Compound & Space group & System & Theory & Remark & Result \\
\hline
pentatungsten trisilicide & I4/mcm & W$_{5}$Si$_{3}$-type, uniaxial tension along [100], other stress components relaxed & DFT (r2SCAN) & - & Cauchy stress at 15% tensile strain 24.4 GPa; Cauchy stress at 17.5% tensile strain 24.8 GPa; Cauchy stress at 20% tensile strain 24.5 GPa; Cauchy stress at 22.5% tensile strain 24.5 GPa; Cauchy stress at 25% tensile strain 23.2 GPa \\
H$_{2}$O* → OH* + H* step on the (0001) facet of Ru precovered with 1.3 DMPD per nm² & - & 1.59 nm² cell, dmpd: 2,4-dimethylpentadienyl & harmonic transition-state theory on optB88-vdW//rev-vdW-DF2 & the same calculation in rev-vdW-DF2 missed its lab check on clean surfaces' barriers & log10(k$_{f}$/s⁻¹) at 200 °C 6.7; log10(k$_{f}$/s⁻¹) at 300 °C 7.6; log10(k$_{f}$/s⁻¹) at 400 °C 8.3; log₁₀(k_−1/s⁻¹), reverse step, per site with θ = 1 for each reacting adsorbate, T = 300 °C 3.7 \\
rhodium aluminide & Pm$\bar{3}$m & vacancy-mediated migration of Cr, on the Rh sublattice, in a pair with one Rh vacancy & RPBE on r2SCAN geometries & not checked against measurements & solute–vacancy binding energy (positive = attractive) 0.10 eV \\
W diffusion along the Σ5 (210)[001] symmetric tilt grain boundary in fcc Ir & - & - & DFT (r2SCAN) & this method missed its lab check & W_Ir–V_Ir pair migration barrier along [001] 1.70 eV; W_Ir–V_Ir pair migration barrier along [1$\bar{2}$0] 1.89 eV; activation energy for migration of the W interstitial or interstitialcy along [001] 1.65 eV; activation energy for migration of the W interstitial or interstitialcy along [1$\bar{2}$0] 2.01 eV \\
extra Ta atom in fluorosilicate glass (SiOF) with 7% F & - & q = +1 e, averaged over the simulation cells & DFT (r2SCAN) & the glass is a bond-switching model; a saddle is unconfirmed; an electronic state is unsure & QTAIM charge of Ta at the transition state of migration 2.15 e; M$_{tot}$ at the migration TS 0.7 μB; d$_{NN}$(Ta) at the migration transition state 1.86 angstrom; transition-state strain energy of the glass matrix for migration 13.34 eV \\
reaction Si$_{2}$H$_{6}$* → SiH$_{3}$SiH$_{2}$* + H* on Si-terminated IrSi(011) (axes b < a < c) precovered with 7.6 Si per nm² & - & 1.57 nm² surface supercell & RPBE//rev-vdW-DF2 & the reactant is unbound in this method, so this means little & forward activation barrier from the adsorbed reactant 0.26 eV \\
the reaction Co(Me-amd)2* → Co(CH3NC(CH3)NCH2)(Me-amd)* + H* on Co/Si-terminated CoSi(100) precovered with 5.1 CH3 per nm² & - & 1.56 nm² cell, Me-amd: N,N'-dimethylacetamidinate & rev-vdW-DF2 & this method missed its lab check on clean surfaces' barriers; the clean surface was searched harder than the layer; it binds differently on the clean surface & change in apparent activation energy relative to the clean surface, both measured from the gas phase 2.24 eV \\
hexagonal La2O3 & P-3m1 & Li on La's site & hybrid DFT (HSE06) & this charge state isn't settled & Li–O nearest-neighbour bond length for charge -2 2.05 angstrom; Li dopant offset from the lattice site at q = -2 0.75 angstrom \\
single Pt adatom at an A step (with a square microfacet) of Rh(111) & - & - & DFT-PBEsol & the same calculation in r2SCAN+rVV10 missed its lab check on barriers & hopping activation energy on the upper side of the step, on the terrace 0.185 eV; hopping activation energy along the base of the step 0.710 eV; E$_{a}$ for step descent by hopping (initial state at the upper step edge) 0.587 eV; ESB for a descending hop (descent transition state relative to terrace transition state) 0.337 eV; step-edge exchange barrier for downward transport, referenced to the adatom at the upper edge 0.488 eV; additional step-edge barrier for exchange descent, taken as descent saddle energy minus terrace saddle energy 0.238 eV \\
Ta$_{2}$AlC & P6$_{3}$/mmc & vacancy-mediated migration of Rh, on the Al sublattice, in a pair with one Al vacancy & DFT (r2SCAN) & not checked against measurements; the host rearranges differently round the pair and the lone vacancy & solute–vacancy binding energy (positive = attractive) -0.14 eV \\
interstitial O near the SiO$_{2}$/Al$_{0.25}$Ga$_{0.75}$N interfaces on both polar faces & - & 5.1 Å into the Al0.25Ga0.75N from interface 2, the N face, (000-1), of Al0.25Ga0.75N against SiO2, bonded to 2 Al + 2 Ga at charge +2, bonded to 3 Al at charge -2, Fermi level at the VBM of Al0.25Ga0.75N, against O2 molecules & hybrid DFT (HSE06) & one site in one model; not converged with the cell's size; not checked against measurements & ΔE$_{f}$, charge state -2 6.23 eV \\
zinc blende GaN with Sr on 16.7% of the cation sites and Si on 16.7% of the cation sites & - & stress-free, one quasi-random Ga32Sr8Si8N48 cell & DFT (LDA) & the same calculation in HSE06 missed its lab check & calculated bandgap (counting any defect levels) 1.04 eV \\